Calculated properties

DFT (r2SCAN) gives an O atom (bonded to 1 In, 1 Ga and 2 Zn at 1.86 to 2.51 Å) in a-InGaZnO$_{4}$ (cooling rate 3 K/ps) (pristine structure from quench run 2) (remark: such values missed their lab check; a learned potential made the glass) a NQCC C_Q for ¹⁷O of -1.98 MHz and an EFG tensor asymmetry of 0.83.